First-principles data

orthorhombic Ca4Pd2CuAgP4 (space group Imm2); EV93; density of electronic states g(E) within roughly 0.4 eV on either side of the Fermi level 0.266 states/eV per atom
tetragonal Ag2CuPSe4 (space group I-4), germanium atom occupying a phosphorus lattice site (GeP), 1 out of 5; HSE (remark: doubtful: it includes the strain energy of another functional's geometry); substitutional energy -0.02 eV
tetragonal Cs2PbCrCl6 (space group I4/m), tin atom occupying a lead lattice site (SnPb), 1 out of 4; r²SCAN; density of electronic states g(E) within roughly 0.4 eV on either side of the Fermi level 0.202 states/eV per atom; spin polarization ratio near the Fermi energy 100 %; total magnetic moment per cell 16 Bohr magnetons; highest spin magnetic moment among all atomic sites 3.692 Bohr magnetons
monoclinic HfZrTi2Se8 (space group C2/m), 2D slab, 2L; r2SCAN+rVV10 (remark: doubtful: the gap is so narrow that the bands may be crossed or inverted); computed minimum vertical band gap 0.121 eV
hexagonal CaMgAl (space group P-62m), (10-10) surface plane, slab thickness = 13.5 Å; HSE (remark: doubtful: it includes the strain energy of another functional's geometry); specific surface energy 0.93 J/m2
monoclinic Ag4Al3InSe8 (space group C2); HSE; E_mix (ref. AgInSe2 and AgAlSe2, both I-42d) 3.799 meV atom⁻¹
SbAsO3, neutral antimony vacancy defect (VSb) in a sheet, supercell size: 30 atoms; r²SCAN (remark: doubtful); ionisation energy 6.78 eV
triclinic W2Mo13 (space group P-1), (110) surface plane, slab thickness = 8.4 Å; r²SCAN (remark: doubtful: a label or description may not fit the structure that was computed); mean NN distance 2.582 angstrom; slab thickness between the outermost nuclei 7.714 angstrom; shortest interatomic distance d_min 2.490 angstrom
monoclinic Hf2PdSi2 (space group C2/m); AM05; density of electronic states g(E) within roughly 0.2 eV on either side of the Fermi level 0.400 states/eV per atom
Ti2CO (space group I41/amd), (110) surface, 9.0 Å film; MACE-MPA-0 (machine-learned potential); specific surface energy 2.82 J/m2
trigonal Ir2InO6 (space group P-31m); GGA-PBEsol; density of electronic states g(E) within roughly 0.4 eV on either side of the Fermi level 0.731 states/eV per atom; spin polarization ratio near the Fermi energy -1.84 %; highest spin magnetic moment among all atomic sites 0.222 Bohr magnetons
tetragonal Sr2Pt4AlGe3 (space group P-4m2), neutral germanium vacancy defect (VGe) (5-fold site), 30-atom simulation cell, with respect to the elemental phases; GGA-PBEsol; defect formation energy 2.10 eV
tetragonal MgAu2Sn (space group P4/mmm), lithium atom occupying a gold lattice site (LiAu), 1 out of 16; r²SCAN; density of electronic states g(E) within roughly 0.4 eV on either side of the Fermi level 0.324 states/eV per atom
rhombohedral Sc2PBi (space group R-3m), (11-20) surface plane, slab thickness = 7.6 Å; HSE (remark: doubtful: this k-mesh is coarse for a metal); work function 4.06 eV
tetragonal CaAg2Zn2 (space group I4/mmm); rMS-RPBEl; density of electronic states g(E) within roughly 0.4 eV on either side of the Fermi level 0.416 states/eV per atom
rocksaline MgMoN2, vanadium atom occupying a magnesium lattice site, 1 out of 8; r²SCAN; a-axis lattice constant 2.909 angstrom; c lattice constant 10.56 angstrom; ⟨d⟩ from the doped site to its 6 NNs 2.161 angstrom; ΔV_atom/V_atom 0.301 %
BaTiF6, (11-20) film, about 7 Å thick, with Br for the outermost F; N12-SX; conduction band minimum below the vacuum level 4.71 eV
cubic TiAs (space group P213), (001) surface plane, slab thickness = 10.0 Å; GGA-PBEsol; density of electronic states g(E) within roughly 0.4 eV on either side of the Fermi level 0.663 states/eV per atom
RhPoAt (space group C2/m), sheet, 2 layers; r2SCAN+D3(BJ); computed minimum vertical band gap 0.820 eV
tetragonal Sr8Sb5S (space group I-4); HSE; density of electronic states g(E) within roughly 0.4 eV on either side of the Fermi level 0.466 states/eV per atom
orthorhombic Cd2HgTe3 (space group Pmn21), (100) surface plane, slab thickness = 4.6 Å; r²SCAN; ionisation energy 5.47 eV
tetragonal HfTi2Ga2 (space group P4/mbm), (100) surface plane, slab thickness = 14.4 Å; r²SCAN; work function 4.01 eV
orthorhombic InAl3As4 (space group Pmm2), gallium atom occupying an indium lattice site (GaIn), 1 out of 4; HSE; computed widest gap in the density of states around EF 2.043 eV; computed highest occupied to lowest unoccupied eigenvalue gap 2.043 eV
TiRhCuSn (space group F-43m), neutral Cu vacancy, 32-atom cell; HSE; computed widest gap in the density of states around EF 0.328 eV; computed highest occupied to lowest unoccupied eigenvalue gap 0.000 eV